Calculated properties

Y2HgTe [Cmcm] / r2SCAN meta-GGA / shear modulus 34 GPa / Young's modulus 88 GPa
InI₂ (indium(II) iodide) [Pnna] / r2SCANh, of the electrons alone, at long wavelengths / double refraction 0.108 / real part of the refractive index 2.094
BaErAl₃SiO₃N₄(101̄0) surface [P6₃mc] / r2SCAN meta-GGA / E_surf 1.92 J/m^2
ZnBeO₂ [Pna2₁], temperature: 300 / r2SCAN meta-GGA / c-axis κ_lat at 300 K from first-principles Boltzmann transport (r²SCAN) 23.98 W m-1 K-1